{"formula": "monoclinic KRbLi2ZrTe4", "sg": "P2", "xc": "DFT-HSE06", "remark": "doubtful: it includes the strain energy of another functional's geometry", "energy of mixing ΔE_mix (reference states: Rb2Li2ZrTe4 and K2Li2ZrTe4, both in space group C222) [meV/atom]": 0.168}